PBEsol on HSE06 geometries predicts that a pair made of hafnium substituting for germanium and an oxygen monovacancy (Hf$_\text{Ge}$–V$_\text{O}$) in quartz-type germanium oxide (charge +1, spin 1/2, about C1 symmetry, nucleus: Ge with 4 O at 1.73 to 1.75 Å, 3.19 Å from the atom with the most spin) (remark: this charge is never the stable one) has an e²qQ/h of ⁷³Ge of 7.69 MHz and an integrated spin magnetization in the atom's Voronoi volume of 0.015 electrons.